* reduced-density amorphous InGaZnO4 (ρ = 5.53 g cm⁻³), O atom (bonded to 1 In, 1 Ga and 1 Zn; 3.60 Å from the defect) at interstitial H (charge -1; as a hydroxyl; nearest metals Zn at 2.5 Å, Zn at 2.5 Å, In at 2.6 Å, Ga at 2.7 Å and Ga at 2.9 Å): DFT (r2SCAN) (remark: not checked against measurements; a learned potential made the glass; metals trap two of the electrons, and in HSE06 such forms are almost never as stable as charge +1; without the cell's charged background, about 0.2 eV higher per unit of positive charge; with the core hole its sign may differ) initial-state O 1s binding energy relative to the average for oxygen in the defect-free film -0.01 eV, defect-induced initial-state shift in the O 1s binding energy of the same atom 0.07 eV